Simulation summary

At the RPBE on rescaled rev-vdW-DF2 geometries level, one Cu atom filling a single Ni vacancy 1.7 Å beneath the Ni/Si-terminated (111) facet of NiSi (indexed with b < a < c) (remark: the same calculation in rev-vdW-DF2 missed its lab check on pure metals) shows a Cu_Ni defect formation energy (μ_Cu from solid Cu, μ_Ni from ferromagnetic bulk Ni) of 1.10 eV and a segregation energy E<sub>seg</sub> with respect to the same type of site at a depth of 4.0 Å (negative if this site is favoured) of -0.12 eV.
At the r2SCAN+rVV10 level, antipolar orthorhombic (Pbca) HfO2 with Sr on 3.12% of the cation sites and compensating vacancies on 1.56% of the O sites (clamped to the polar phase's (001) plane at 0% biaxial strain, in its own lowest orientation, one quasi-random Hf31SrO63 cell) shows an average volume per cation of 33.35 Å³ and a mean in-plane stress (tensile positive) of 1.4 GPa.
According to PBEsol on r2SCAN geometries, Bi replacing Ti at the I<sub>2</sub> fault, (0001) plane, in Ti (P6<sub>3</sub>/mmc) (remark: not checked against measurements) has an E<sub>seg</sub> at the site nearest the fault plane, negative for binding of -0.496 eV.
According to LAK on r2SCAN geometries, a Zn atom (bonded to 5 O at 1.92 to 2.33 Å) in low-density amorphous InGaZnO<sub>4</sub> (5.53 g/cm³) (quenched, defect-free, sample ID 2) (remark: such values missed their lab check; a learned potential made the glass) has a C_Q (e²qQ/h) of ⁶⁷Zn of 18.0 MHz.
At the r2SCAN + Boltzmann transport with a constant mean free path level, Ba2MgIr4Ge4 (Cmcm) (r2SCAN structure, axes b < a < c) (remark: not checked against measurements) shows an orbital MR (B ⊥ I, Bλ = 100 T nm, three-axis average) of 3.6 %, an orbital MR (B ⊥ I, Bλ = 1000 T nm, three-axis average) of 96 %, an ordinary (orbital) longitudinal magnetoresistance averaged over three axes at a field–mean-free-path product of 100 T nm of 2.2 % and an ordinary (orbital) longitudinal magnetoresistance averaged over three axes at a field–mean-free-path product of 1000 T nm of 37 %.
According to optB88-vdW//rev-vdW-DF2, the reaction Si2* → 2 Si* on Si-terminated PtSi(011) (axes b < a < c) (remark: not checked against measurements) has a reaction energy at infinite separation of the adsorbed species of 0.31 eV.
At the DFT-r2SCAN level, an O atom (bonded to 4 In; 3.04 Å from the defect) (the lower in coupling of 2 such) at an O vacancy holding two H (charge +2; as one H on metal and a hydroxyl; the missing O was bonded to 4 In; nearest metals In at 2.1 Å, In at 2.2 Å, In at 2.7 Å, In at 3.1 Å and In at 3.5 Å) in amorphous In-Zn-O with In:Zn = 2:1 (remark: such values missed their lab check; a learned potential made the glass) shows a ¹⁷O quadrupolar coupling constant C_Q of -2.40 MHz and a quadrupole asymmetry parameter η of 0.32.
At the DFT (LDA) level, wurtzite AlN with Be on 12.5% of the cation sites and Zr on 12.5% of the cation sites (stress-free, one quasi-random Al36Be6Zr6N48 cell) (remark: the same calculation in r2SCAN+rVV10 missed its lab check) shows a basal-plane high-frequency permittivity ε<sub>∞</sub>,11, 3 ∥ c of 5.21 and a high-frequency dielectric constant parallel to the c axis of 5.47.
At the rev-vdW-DF2 level, the sublimation 1/2 Al2(C2H7N2)2(Me)4(s) → AlC4H13N2(g) (C2H7N2 has SMILES CN(C)[NH-]) (molecular solid, space group P-1, 1 formula unit in the primitive cell, assumed isostructural with the gallium analog) (remark: this method missed its lab check on differences between like compounds) shows a ΔZPE of sublimation of -7.7 kJ/mol.
According to DFT-r2SCAN, Zn and Hf co-doped wurtzite AlN (16.7% and 16.7% of cation sites, respectively) ((0001) film, biaxial strain ε = +2%, one quasi-random cation arrangement in an Al<sub>32</sub>Zn<sub>8</sub>Hf<sub>8</sub>N<sub>48</sub> cell) (remark: the same calculation in r2SCAN+rVV10 missed its lab check) has an electromechanical coupling coefficient k_t² of 20.1 %.
At the DFT-HSE06 level, H interstitial in 4:2:3 (In:Ga:Zn) amorphous In-Ga-Zn oxide (model 6 (168 atoms/cell), Fermi level at E<sub>C</sub>, reservoir ½H<sub>2</sub>) (remark: a learned potential made the glass; not checked against measurements) shows a min. E<sub>f</sub> over sites (charge state +1) of -1.12 eV and a defect formation energy at the lowest-energy site (q = -1, only the hydride counted for q = -1) of 0.71 eV.
At the DFT (LDA) level, Al-doped polar orthorhombic HfO<sub>2</sub> (Pca2₁) with Al on 6.25% of cation sites and charge-compensating vacancies on 1.56% of O sites (zero external stress, one special quasi-random Hf<sub>30</sub>Al<sub>2</sub>O<sub>63</sub> cell, domain-wall-free switching with interchange of the spacer and polar layers) (remark: not checked against measurements) shows an energy offset of the reversed-polarization state from the starting state, without dopant migration of 25.6 meV per formula unit and a ½ΔP on switching, c-axis component of 48.7 μC cm⁻².